Simulation summary

Al3N4Y [Cm, monoclinic], Pt dopant on an Al site, chemically ordered alloy, 2a site, 4 N neighbors, mean bond length 1.95 Å by r2SCAN (remark: this charge state isn't settled) => nearest-neighbor Pt-N distance (charge state +1) 1.93 Å, magnitude of the Pt displacement from its lattice site for defect charge +1 0.10 Å